Calculations on CuGa3P2Se2 (P-4m2, tetragonal) with derived from a search for surface states (r²SCAN) yield a semi-local surface gap normalised to the bulk value, Eg,surf/Eg,bulk of 100 %.
Calculations on the (203) surface plane of KBa3(CN2)(N3)F4 (Cmme, orthorhombic) with r²SCAN+rVV10 yield an ionisation energy I at the semilocal level of 3.88 eV and a χ (semilocal DFT) of 0.50 eV.
With r²SCAN+rVV10, we obtain for LaV2ReO10 (I4/m) an average volume per atom of 19.1 Å³ per atom.
Calculations on Sr8O7(O2) (C2/c, monoclinic) with r2SCAN yield a bulk modulus B of 89 GPa.
With HSE06 (on a learned potential's structures, which DFT didn't relax again where its forces were small, with any size correction from that potential's own relaxations, and in HSE06's lattice), we obtain for MgGe2O5 (Cmcm, orthorhombic) (ion: Cu, by: interstitial, directions: 1) a HSE06 diffusion barrier for interstitial copper along the most favourable path of 1.80 eV.
With a fit to the RPA's screening (on r²SCAN's bands), we obtain for HgBeTe2 (I-42d, tetragonal) an inverse range of the dielectric screening of 1.18 Å⁻¹.
With DD-RSH-CAM with spin-orbit coupling, we obtain for CsNbSBr4 (C2, monoclinic) a computed difference between the lowest direct and fundamental band gaps (E_dir − Eg) in DD-RSH-CAM of 0.16 eV.
Calculations on the (21-31) surface plane of Hf5Ir3B (P6_3/mcm, hexagonal) with PBEsol yield a surface energy of 2.13 J/m².